Computed values

When the Sn_4 cluster on the clean wurtzite ZnO(10-10) surface (most favorable stacked or standing-up configuration) is calculated with r2SCAN+rVV10, the minimum Sn–Sn distance within the cluster is 2.80 angstrom, the shortest distance to a surface O atom is 2.17 angstrom, the cluster net charge from Bader analysis is 0.71 e, the ms of the cluster (Hirshfeld, net) is 0.0 Bohr magnetons and the cluster–support adhesion energy, E_adh (gas-phase cluster fixed in the adsorbed geometry as reference, positive for binding) is 3.86 eV.